formula	symmetry	case	theory	remark	result
Sc2Pd8Te	P4/mmm	neutral H interstitial, 33-atom cell	DFT-PBEsol	-	electronic DOS in a window of about ±0.4 eV centered on the Fermi energy 0.271 states/eV per atom
Ta2N	P-31m	Ge substituting for Ta, 16.7% Ge	r2SCAN+SOC	-	electronic DOS in a window of about ±0.4 eV centered on the Fermi energy 0.346 states/eV per atom
Ba5SbP2	Fmmm	Te substituting for P, 1 in 8	DFT-HSE06	-	electronic DOS in a window of about ±0.4 eV centered on the Fermi energy 0.472 states/eV per atom
NiAl (nickel monoaluminide)	I41/amd, no. 141	Au_Ni center, sublattice concentration 1/18	DFT-PBEsol	-	electronic DOS in a window of about ±0.4 eV centered on the Fermi energy 0.259 states/eV per atom
HfZr4CN4	I4mm	-	HSEsol	doubtful	electronic DOS in a window of about ±0.4 eV centered on the Fermi energy 0.227 states/eV per atom
C4GaTi8	C2/m, no. 12	Sc_Ti center (site 2 of 2), sublattice concentration 1/16	DFT-r2SCAN	-	electronic DOS in a window of about ±0.4 eV centered on the Fermi energy 0.560 states/eV per atom
Al4Pt4Sr3	I-42m, no. 121	Zn_Al center, sublattice concentration 1/12	AM05	-	electronic DOS in a window of about ±0.4 eV centered on the Fermi energy 0.438 states/eV per atom
AlCTi3	R-3m, no. 166	Sn_Al center, sublattice concentration 1/7	r2SCAN+SOC	-	electronic DOS in a window of about ±0.4 eV centered on the Fermi energy 0.693 states/eV per atom
GePt4Y	Pmma, no. 51	-	DFT-HSE06	-	electronic DOS in a window of about ±0.4 eV centered on the Fermi energy 0.257 states/eV per atom
Fe2RbTe3	Cmcm, no. 63	V_Rb× center, simulation box of 24 atoms	DFT-PBEsol	-	electronic DOS in a window of about ±0.4 eV centered on the Fermi energy 0.690 states/eV per atom; total magnetic moment per cell 0.001 Bohr magnetons; maximum site-projected spin moment 2.240 Bohr magnetons
Nb2Se5Te3W2	P1, no. 1	P_Te center (site 3 of 3), sublattice concentration 1/6	SCAN+rVV10	-	electronic DOS in a window of about ±0.4 eV centered on the Fermi energy 0.487 states/eV per atom
Co5Si3	P63/mcm, no. 193	Cu_Co center (8-fold site), sublattice concentration 1/20	HISS	-	electronic DOS in a window of about ±0.4 eV centered on the Fermi energy 0.092 states/eV per atom; spin polarization ratio near the Fermi energy 97.06 %; total magnetic moment per cell 22 Bohr magnetons; maximum site-projected spin moment 1.671 Bohr magnetons